{"formula": "CuAlSnSe4", "sg": "No. 82", "case": "Ge_Sn center, 1 in 5", "xc": "DD-RSH-CAM", "calculated maximum gap around the Fermi energy [eV]": 2.051, "calculated HOMO-LUMO gap [eV]": 2.051, "observed": "undoped CuAlSnSe4 (tetragonal): band gap 1.9 eV"}
{"formula": "Rh3CoGa4(110)", "sg": "No. 123", "case": "6.3 Å film", "xc": "r²SCAN", "nearest-neighbor distance averaged over all atoms [Å]": 2.528, "slab thickness between the outermost nuclei [Å]": 4.398, "shortest interatomic contact [Å]": 2.438}
{"formula": "ScHfAg(110)", "sg": "No. 62", "case": "8.5 Å film", "xc": "HISS", "mean density of states in a window of roughly ±0.2 eV centred on E_F [states/eV per atom]": 0.552}
{"formula": "A15 Nb3Ir", "case": "Fe_Ir center, 1 in 8", "xc": "PET-OMat-S (machine-learned potential)", "substitution energy E_sub [eV]": 1.77}
{"formula": "LaYAl2", "sg": "No. 225", "case": "Zn_Al center, 1 in 16", "xc": "PBEsol", "substitution energy E_sub [eV]": 0.18}
{"formula": "NaH3O2", "sg": "No. 61", "case": "neutral V_Na center, 48-atom cell", "xc": "HSE06+D3(BJ)", "calculated maximum gap around the Fermi energy [eV]": 5.197, "calculated HOMO-LUMO gap [eV]": 0.171, "net spin magnetization integrated over the cell [μ_B]": 1}
{"formula": "PbZnTe2", "sg": "R3m", "xc": "N12", "remark": "doubtful", "mean clamped-ion dielectric constant": 9.854, "n_avg (long-wavelength limit, mean over directions)": 3.139}
{"formula": "ScWN3", "sg": "P21/m", "xc": "HSE06", "calculated E_g [eV]": 2.63}